Q: What does r2SCAN give for Cl in dilute solid solution in C3TaZr2 (I4/mmm)?
A: The heat of solution of Cl on C's site is -0.17 eV, the heat of solution of Cl on C's site at saturation is 2.63 eV and the change of volume by one atom of Cl on C's site is 12.0 Å³.

Task: estimate the r2SCAN result for a dilute Cl solute in Ti3SiC2 (P63/mmc).
Answer: heat of solution of Cl on C's site 0.80 eV, heat of solution of Cl on C's site at saturation 3.33 eV and change of volume by one atom of Cl on C's site 7.6 Å³